First-principles data

Within r2SCAN meta-GGA, a (100)-oriented HfZrSi2 surface (space group Pmn21, #31) (3.8 Å slab) is found to have an electronic density of states near the Fermi level (within about 0.2 eV) of 0.465 states/eV per atom.

Mg4InSb (space group R-3m, #166) was studied in MACE-MPA-0 (machine-learned potential), where its bulk modulus equals 39 GPa.

HfZrTi2O8 (space group P422, #89) was studied in DFT (PBEsol), where its V/N equals 10.3 A^3/atom.

The (010) surface of NbMn (space group Cmmm) (11.3 Å film) was studied in DFT (PBE), where its surface energy σ equals 1.91 J/m2.

Mg2Hf2ZrTiO10 (space group Cm, #8) was studied in r2SCAN meta-GGA (remark: doubtful: it includes the strain energy of another functional's geometry), where its formation energy per atom equals -3.54 eV/atom.

a (110)-oriented c-boron nitride surface (3.8 Å slab) was studied in r2SCAN meta-GGA, where its surface energy σ equals 3.22 J/m2.

A 2D form of In4Te2SeS was studied in DFT-LDA, where its calculated bandgap energy equals 1.23 eV.

a (001)-oriented magnesium metasilicate surface (space group Pnma, #62) (4.8 Å slab) was studied in DFT (PBE), where its IP equals 6.01 eV.